First-principles data

When the band of the bend of OH bonded to Si (one mode per cell) at the reacting site after the step O-H* + O-Hf(NEtMe)3* → (O)2Hf(NEtMe)2* + HNEtMe (earlier: Hf(NEtMe)4 binds at O-H and loses NEtMe as HNEtMe) on amorphous SiO2 with 4.1 OH/nm² (slab model with a cell area of 1.5 nm²) is calculated with PBEsol (remark: not checked against measurements; one small patch, and a learned potential made the glass; the product may have lower forms; rough, from few k-points), the IR intensity per cell summed over both in-plane directions is 620 km/mol.
When the band of the umbrella of GeH3 bonded to Si (one mode per cell) at the reacting site after the step GeH4(g) → GeH3* + H* (at the two atoms of one dimer (bare Si and bare Si)) on clean, 2×1-reconstructed (001) face of silicon (slab model with a cell area of 2.4 nm²) is calculated with PBEsol (remark: not checked against measurements; the product may have lower forms; rough, from few k-points), the IR intensity per cell summed over both in-plane directions is 140 km/mol.
We ran r²SCAN+rVV10 on the band of the symmetric N-H stretch of weakly hydrogen-bonded NH2 bonded to Si (2 modes per cell) at the reacting site before the step N-H* + SiH3(NiPr2) → N-SiH3* + HNiPr2 on β-Si3N4(0001) surface terminated with 6.0 NH2 and 6.0 NH per nm² (slab model with a cell area of 1.5 nm²) (remark: not checked against measurements) and found that its infrared intensity per cell for polarization perpendicular to the surface is 0.0 km/mol.
When the band of the symmetric N-H stretch of weakly hydrogen-bonded NH2 bonded to Al and Hf (one mode per cell) at the reacting site after the step N-H* + Hf(NEtMe)4 → N-Hf(NEtMe)3* + HNEtMe on AlN(10-10), with one NH2 on each top Al and one H on each top N (0.9 nm² cell) is calculated with rev-vdW-DF2 (remark: not checked against measurements; the product may have lower forms), the infrared intensity per cell for polarization perpendicular to the surface is 0.8 km/mol.
When the band of the Si-H stretch of SiH bonded to two Cl and Si (one mode per cell) at the reacting site after the step SiH2Cl2(g) → SiHCl2* + H* (at the two atoms of one dimer (bare Si and bare Si)) on clean Si0.25Ge0.75(001)-2×1 (slab model with a cell area of 2.5 nm²) is calculated with PBEsol (remark: not checked against measurements; the product may have lower forms; rough, from few k-points), the IR intensity per cell summed over both in-plane directions is 150 km/mol.
When the band of the twist of CH2 bonded to C and S (mixed with the rock of CH3 bonded to C; the higher in wavenumber of 2 such; one mode per cell) at the reacting site after the step EtSH → SEt* + H* (EtSH dissociates at a bond to H) on Co(0001) with no preadsorbed species (slab model with a cell area of 0.8 nm²) is calculated with r²SCAN+rVV10 (remark: not checked against measurements; the product may have lower forms), the infrared intensity per cell for polarization perpendicular to the surface is 0.6 km/mol.
We ran r²SCAN+rVV10 on the band of the rock of AsH2 bonded to Ge (one mode per cell) at the reacting site after the step AsH3(g) + H* → AsH2* + H2(g) (at a surface Ge atom) on H-covered Ge(111) surface (slab model with a cell area of 1.2 nm²) (remark: not checked against measurements; this method's intensities are noisy on Si and Ge, and weak ones by twofold or more; the product may have lower forms) and found that its infrared intensity per cell for polarization perpendicular to the surface is 0.0 km/mol.
When the band of the O-H stretch of OH bonded to three La (8 modes per cell) on hydroxylated h-La2O3(0001) (10.0 OH nm⁻²) (slab model with a cell area of 1.2 nm²) is calculated with rev-vdW-DF2 (remark: not checked against measurements; one of several forms of this termination), the infrared intensity per cell for polarization perpendicular to the surface is 46 km/mol.
We ran r²SCAN+rVV10 on the band of the rock of NH2 bonded to two Hf (4 modes per cell) on aminated monoclinic HfO2(001), with 3.8 bridging NH2 and 3.8 bridging OH per nm² (slab model with a cell area of 1.1 nm²) (remark: not checked against measurements) and found that its infrared intensity per cell for polarization perpendicular to the surface is 0.9 km/mol.
We ran PBEsol on the band of the bend of GeH bonded to two Ge and Si (mixed with the bend of GeH bonded to Ge and two Si; 2 modes per cell) on Si0.5Ge0.5(100)-(2×1):H (one H bonded to each dimer atom) (slab model with a cell area of 1.2 nm²) (remark: not checked against measurements; one random arrangement of the alloy) and found that its infrared intensity per cell for polarization perpendicular to the surface is 0.3 km/mol.
When the band of the symmetric Ge-H stretch of GeH3 bonded to Si (one mode per cell) at the reacting site after the step GeH4(g) → GeH3* + H* (at the two atoms of one dimer (bare Si and bare Si)) on clean Si0.75Ge0.25(001)-2×1 (slab model with a cell area of 2.4 nm²) is calculated with PBEsol (remark: not checked against measurements; the product may have lower forms; rough, from few k-points), the IR intensity per cell summed over both in-plane directions is 160 km/mol.
We ran PBEsol on the band of the antisymmetric Al-O stretch of OH bonded to three Al (mixed with the skeletal bend at OH bonded to three Al; bend of OH bonded to Al; 7 modes per cell) on hydroxylated α-Al2O3(0001) with terminal and bridging OH densities of 5.1 and 5.1 nm⁻² (slab model with a cell area of 1.4 nm²) (remark: not checked against measurements) and found that its infrared intensity per cell for polarization perpendicular to the surface is 2.8 km/mol.
We ran r²SCAN+rVV10 on the band of the antisymmetric deformation of CH3 bonded to C (6 modes per cell) at the reacting site after the step AsH2C(CH3)3(g) → AsHC(CH3)3* + H* (at two bonded surface atoms (bare Al and bare As)) on clean AlAs(110) (slab model with a cell area of 1.4 nm²) (remark: not checked against measurements; the product may have lower forms) and found that its infrared intensity per cell for polarization perpendicular to the surface is 5.0 km/mol.
We ran rev-vdW-DF2 on the band of the bend of SiH bonded to three C (2 modes per cell) at the reacting site before the step H* + H* → H2(g) (at an atom of a step's edge and the lower terrace's nearest (C-H and Si-H); with very narrow terraces) on H-passivated 4H-SiC(0001) with single-bilayer steps (slab model with a cell area of 2.6 nm²) (remark: not checked against measurements; less sure, as it couples to atoms that were held) and found that its infrared intensity per cell for polarization perpendicular to the surface is 0.1 km/mol.